DFT-r2SCAN gives the In2TiO5 (001) surface (Pnma) (outermost layer O, subsurface O and Ti) an outward displacement of the outermost O atoms relative to the slab centre of -0.15 angstrom. DFT-r2SCAN gives a neutral gold vacancy (V_{Au}) in TiAu2 (I4/mmm) (μ_Au at the Au-rich limit) a formation enthalpy of 1.50 eV. DFT-HSE06 predicts that a random alloy of Cu2SiSe1.5S1.5 (Cc) has a calculated electronic band gap Eg with SOC included of 1.87 eV and a calculated band-gap bowing of 0.20 eV. r2SCAN+rVV10 with HSE06 band edges gives a hydrogen vacancy (V_{H}) in C10H12CdN4O4 (P-1) (on the 2i (0.32, 0.55, 0.2) site) a number of unpaired electrons (q = +1) of 0.00, a number of unpaired electrons (q = 0) of 1 and a number of unpaired electrons (q = -1) of 0.00. DFT-r2SCAN predicts that the Heusler Ni2TiSn (100) surface (outermost layer half a layer of Ni, subsurface TiSn) has a specific surface energy of 2.06 J m-2. DFT-HSE06 predicts that a random alloy of Sr2Cr0.25Al0.75TaO6 (Fm-3m) has a calculated Eg of 4.36 eV. DFT-r2SCAN gives the complex formed by aluminum substituting for zinc and the hydrogen interstitial (Al_{Zn}–H_{i}) in zinc-blende ZnS (F-43m) a trap level Et − Ev (+2/0) of 0.89 eV. r2SCAN+rVV10 with HSE06 band edges gives Ho on Cd's site in Mg2Cd2TeSe3 (C2) (in the growth that favours it most) a formation energy (charge +1, Fermi level at VBM) of -0.39 eV, a formation energy (charge 0, Fermi level at VBM) of 1.96 eV and a formation energy (charge -1, Fermi level at VBM) of 4.82 eV.